Computed values

- β-Ga2O3 (space group C2/m), Be on Ga's site next to Zr on Ga's site, charge 0, on the Ga site with 4 O at 1.84 to 1.87 Å and the Ga site with 6 O at 1.94 to 2.08 Å, atom: O with 1 Be at 1.74 Å, 1 Ga at 1.97 Å and 1 Zr at 1.97 Å, 1.7 Å from the defect: DFT (r2SCAN) QTAIM atomic charge of O in the ground state -1.37 e, Bader charge difference Δq of O (defective minus pristine crystal) -0.07 e
- uncovered (110) face of molybdenum, O atom (bonded to N, and to Mo of the surface) of intact adsorbed Co(CO)3(NO), surface concentration Γ = 0.89 nm⁻²: r2SCAN on r2SCAN+rVV10 geometries atoms-in-molecules (AIM) charge on O in the ground state -0.61 e, Bader charge of O with the core hole (hole charge included) -0.46 e, Bader electrons gained by the adsorbate upon core-hole creation (overestimates the charge transfer) 0.81